DFT results

We ran DFT-r2SCAN on Ru2O5 [C2/m] and found that its K/μ is 2.19, its longitudinal wave speed c$_L$ is 6.13 km s⁻¹, its transverse elastic wave velocity v$_t$ is 3.27 km s⁻¹, its mean sound velocity v$_m$ is 3.65 km s⁻¹, its Debye temperature θ$_D$ is 469 K and its glass limit of κ$_{lat}$ is 1.3 W/mK.